Computed values

| compound | space group | case | theory | remark | conduction-band effective mass [m0] | observed |
|---|---|---|---|---|---|---|
| trigonal ordered Ge0.125Si0.875C | P3m1 | - | PBE | - | 0.36 | - |
| PbZnSe2 | P3m1 | - | LDA (VWN) | - | 0.34 | - |
| rhombohedral Al2YLaO6 | R32 | - | vdW-DF-C09 | - | 1.29 | - |
| orthorhombic zinc metasilicate | Ibam | biaxially strained by +2% in the (100) plane | r²SCAN | - | 0.46 | - |
| rhombohedral Tl2Cs2I3Cl3 | R3m | biaxially strained by +0.5% in the (0001) plane | PBEsol | doubtful | 0.25 | - |
| ZnHgS2 | P-4m2 | - | PBEsol+D3(BJ) | - | 0.08 | - |
| tetragonal Ti2HfPb3O9 | P4mm | - | PBEsol+U | - | 0.33 | - |
| trigonal Ti2PbSiO8 | P3m1 | - | PBE | - | 0.76 | - |
| trigonal Hf3SrBa2O9 | P-3m1 | - | PBE | - | 0.48 | - |
| tetragonal Al3P2As | I-4m2 | - | vdW-DF2 | doubtful | 0.37 | - |
| SnGe3Se4 | Pm | - | rev-vdW-DF2 | - | 0.23 | - |
| RbZn2BO3F2 | R32 | - | SCAN | - | 0.52 | - |
| Mg4CdS5 | R3m | - | r²SCAN | - | 0.28 | - |
| rhombohedral Au3AgO2 | R-3m | biaxially strained by +0.75% in the (0001) plane | revPBE | - | 0.91 | - |
| monoclinic ordered Si0.5Ge2.5N4 | Pm | - | PBE+D3 | - | 0.28 | - |
| orthorhombic SnF2Br2 | Cmmm | biaxially strained by +1.2% in the (010) plane | LDA | - | 0.40 | - |
| monoclinic PbSiCl6 | C2 | uniaxially strained by -1.2% along [100] | PBE+D3(BJ) | - | 1.58 | - |
| β-potassium carbonate | - | uniaxially strained by +0.5% along [010] | r²SCAN | - | 0.59 | - |
| rhombohedral ordered Ga0.5Al1.5O3 | R3 | biaxially strained by +2.4% in the (0001) plane | r²SCAN | - | 0.36 | - |
| monoclinic ordered Mg0.5Zn0.5Cl2 | C2/m | - | r²SCAN+D4 | - | 0.50 | - |
| trigonal ordered Mg0.375Zn0.625O | P3m1 | uniaxially strained by +1% along [1-100] | PBEsol | - | 0.24 | - |
| trigonal AlBaSiH | P3m1 | biaxially strained by -1% in the (0001) plane | LDA | - | 0.25 | - |
| hexagonal tin dioxide | P6422 | - | PBEsol | - | 0.36 | SnO2 (rutile, P42/mnm): electron mass = 0.24 m_e |
| monoclinic ordered WSe0.25S1.75 | Cm | biaxially strained by -3.6% in the (100) plane | GFN1-xTB (tight binding) | doubtful | 0.57 | - |
| monoclinic Ti2ZrO6 | C2 | +1.5% biaxial strain parallel to (100), zero out-of-plane strain | PBEsol | - | 1.16 | - |
| monoclinic AlGaO3 | - | uniaxially strained by +1.5% along [010] | PBEsol | - | 0.29 | - |
| cubic Li5SbO | F-43m | - | PBE+D3(BJ) | - | 0.12 | - |
| trigonal Al3GaIn2N6 | P31m | - | RPBE | - | 0.18 | - |
| hexagonal ZrSiC2 | P63mc | - | RPBE | - | 0.23 | - |
| orthorhombic SnC2O6 | C222 | - | PBE | - | 0.63 | - |
| monoclinic AlGaSc2O6 | Cm | - | PBE | - | 0.46 | - |
| tetragonal SnKCsCl6 | P42/mmc | - | LDA | - | 0.47 | - |